We ran MS1 on B2 PdCu (space group Pm-3m) and found that its density of states within about 0.2 eV of the Fermi level is 1.023 states/eV per atom and its mean Fermi velocity is 3.072 10⁵ m/s.

When orthorhombic Zr2NiSi2 (space group Immm) is calculated with GGA-PBEsol, the density of states within about 0.2 eV of the Fermi level is 0.690 states/eV per atom.

When tetragonal NbMoGa6 (space group P4/mmm) is calculated with HSE, the density of states within about 0.2 eV of the Fermi level is 0.083 states/eV per atom, the spin polarisation near the Fermi level is 27.00 %, the shear modulus (Hill average) is 92.14 GPa, the Young's modulus (Hill average) is 227.0 GPa, the elastic constant C11 is 247.4 GPa and the elastic constant C12 is 122.4 GPa.

We ran r²SCAN on orthorhombic Fe3In2B2 (space group Cmmm) and found that its density of states within about 0.2 eV of the Fermi level is 0.415 states/eV per atom, its spin polarisation near the Fermi level is -23.97 % and its largest spin moment on one atom is 2.663 μB.

When cubic Y6Ga2N (space group Fm-3m) is calculated with WC, the density of states within about 0.2 eV of the Fermi level is 0.686 states/eV per atom.

We ran GGA-PBEsol on orthorhombic ordered Ta0.125Nb0.875 (space group Immm) (in the TaMo7 lattice) and found that its density of states within about 0.2 eV of the Fermi level is 1.301 states/eV per atom.

We ran r²SCAN on monoclinic WCo4Ir4 (space group Cm) and found that its density of states within about 0.2 eV of the Fermi level is 0.918 states/eV per atom, its spin polarisation near the Fermi level is -41.19 % and its largest spin moment on one atom is 1.887 μB.

We ran MS2 on rock-salt zirconium nitride and found that its density of states within about 0.2 eV of the Fermi level is 0.325 states/eV per atom and its mean Fermi velocity is 10.40 10⁵ m/s.

When trigonal Zr3Se2Te4 (space group P-3m1) (-0.75% equibiaxial strain in (0001)) is calculated with SOGGA, the density of states within about 0.2 eV of the Fermi level is 0.303 states/eV per atom.

When tetragonal MgY2 (space group I4/mmm) is calculated with GGA-PBEsol, the density of states within about 0.2 eV of the Fermi level is 1.443 states/eV per atom, the mean Fermi velocity is 2.073 10⁵ m/s, the shear modulus (Hill average) is 24.52 GPa, the Young's modulus (Hill average) is 61.80 GPa, the elastic constant C11 is 66.98 GPa and the elastic constant C12 is 27.71 GPa.

We ran GGA-PBEsol on orthorhombic RhSbS (space group Pmn21) (ε = +1.5% along [100], all other strain components zero) and found that its density of states within about 0.2 eV of the Fermi level is 0.045 states/eV per atom, its energy relative to the unstrained cell is 2.445 meV/atom and its uniaxial stress, positive in tension is 2.953 GPa.

We ran r²SCAN on tetragonal Rh8Ge (space group I4/mmm) and found that its density of states within about 0.2 eV of the Fermi level is 1.437 states/eV per atom.